Compound	Space group	System	experiment	Method	Remark	Calculated band gap E_g [eV]
C₁₆H₁₁IO	P1, triclinic	-	-	RS-DDH	-	3.9
HfW3Se5Te3	P3m1	-	-	HSE12	-	0.0
titanium zirconium tin sulfide Ti₂ZrSnS₈	P2/m, monoclinic	at the lattice parameters of Hf₂ZrSnS₈	-	evGW0@r²SCAN	-	1.2
Ni9ZnAs2	P4/mmm	-	-	r2SCAN meta-GGA	-	0.0
HfN (hafnium mononitride)	P6₃/mmc, hexagonal	-	HfN (Fm-3m): band gap = 0 eV (a metal, no gap)	r2SCAN meta-GGA	-	0.0
Al₄In₂As₅P	P3m1, trigonal	-	-	HSE06 hybrid DFT	-	1.5
Bi2RuTiO6	R-3m	at 3 GPa	-	mBJ	-	0.3
C₈H₂₄In₂N₂	P2₁/c, monoclinic	at the lattice parameters of C₈H₂₄Al₂N₂	-	rVV10	-	3.9
intermetallic Ta₂MoRe	Fm3̄m, cubic	-	-	r2SCAN meta-GGA	-	0.0
intermetallic AgMnBi	P4/nmm, tetragonal	-	-	HSE06 hybrid DFT	-	0.0
Be4FePb	F-43m	-	-	HSE06 hybrid DFT	-	0.0
C₁₀H₁₆N₂O₈Pd	P1, triclinic	-	-	GW (G₀W₀@r²SCAN)	-	5.5
HgAg₂SiOTe₃	Cm, monoclinic	-	-	mBJ	-	1.0
CsCl-type cesium bromide	-	-	band gap = 7.3 eV	GW (G₀W₀@r²SCAN)	-	7.0
C₆H₂Br₂N₂O	P2₁2₁2₁, orthorhombic	-	-	DD-r²SCANH	-	4.2
Al₄N₃P	Amm2, orthorhombic	-	-	HSE06 hybrid DFT	doubtful	0.2
C₁₃H₁₀N₄O₅	C2, monoclinic	under an applied pressure of 1 GPa	-	HSE06+D3(BJ)	-	2.8
Mg₅SnSe₄Te₂	P3m1, trigonal	-	-	HSE06 hybrid DFT	-	1.6
As₂Te₃ (arsenic tritelluride)	Pnma, orthorhombic	-	As2Te3 (C2/m): band gap = 1.0 eV (298 K)	r²SCANh	-	0.6
cesium chromium telluride CsCrTe₂	R3m, rhombohedral	under an applied pressure of 0.5 GPa	-	HSE06 hybrid DFT	-	1.0
mercury lead tin sulfide Hg₂Pb₃SnS₆	P3m1, trigonal	-	-	N12-SX	-	0.4
SnSe	-	sheet, +6% biaxial strain in its plane	-	r2SCAN meta-GGA	doubtful: it relaxed to a cell whose proportions differ from the given one's by over 8%	1.7
sodium lithium silver iodide NaLi₂AgI₄	I4̄2m, tetragonal	-	-	HSE06 hybrid DFT	-	4.2
lanthanum copper antimonide La₃Cu₃Sb₄	I4̄3d, cubic	under an applied pressure of 6 GPa	-	HSE06 hybrid DFT	-	0.5
Ga₂NiCo₂RhFe₂	P4̄m2, tetragonal	-	-	PBEsol+DMFT	-	0.0
CI₂Se₄	Pna2₁, orthorhombic	under an applied pressure of 2 GPa	-	HSE06+D3	-	2.1
intermetallic ZnScPdNi	F4̄3m, cubic	-	-	HSE06 hybrid DFT	-	0.0
GaIn₃Te₂Se₂	R3m, rhombohedral	(0001) plane strained biaxially by +1.2%	-	HSE06+D3	-	0.5
C₈H₆BrN₃O₂	P1̄, triclinic	under an applied pressure of 2 GPa	-	r²SCAN0	-	4.5
intermetallic Sr₈Ir₄Fe₃Co	R3m, rhombohedral	-	-	PBEsol+SOC	-	0.0
tantalum chromium aluminum carbide Ta₂Cr₂AlC₃	P6₃/mmc, hexagonal	(0001) plane strained biaxially by -1%	-	GGA-PBEsol	-	0.0
Zr2V2C3N	R-3m	-	-	SCAN+rVV10	-	0.0